{"compound": "pristine ruthenium (0001) substrate", "system": "surface Ru atom (bonded to 9 Ru, and to C of the adsorbate; level with the adsorbate-free surface's top heavy atom; one of 3 alike) beside reacted AlMe2Cl (split into CH3Al (on Ru), CH3 (on Ru) and Cl (on Ru)), coverage 0.99 per nm²", "method": "r²SCAN on r²SCAN+rVV10 geometries", "remark": "other products may be lower", "atoms-in-molecules (AIM) charge on Ru in the ground state [e]": 0.07, "Bader charge of Ru with the core hole (hole charge included) [e]": -0.21}